Computed values

Compound	Symmetry	Theory	Average linear CTE at 300 K (r2SCAN) [10⁻⁶/K]	Mean linear CTE (300–1000 K, r2SCAN) [10⁻⁶/K]	Mode-averaged Grüneisen parameter at 300 K calculated with the r²SCAN functional	Isochoric temperature derivative of pressure at 300 K from r2SCAN [MPa/K]
Mn3Co8Si5	Pm-3m	r²SCAN, quasi-harmonic to first order	8.6	9.6	1.78	5.95
InS2Ta	P-6m2	r²SCAN, quasi-harmonic to first order	15.7	16.7	1.42	2.54
HgO6Pt3	Cmmm	r²SCAN, quasi-harmonic to first order	5.0	6.3	1.21	3.13
Bi2Mg2Sr	P-3m1	r²SCAN+rVV10, quasi-harmonic to first order	14.0	14.5	1.27	1.58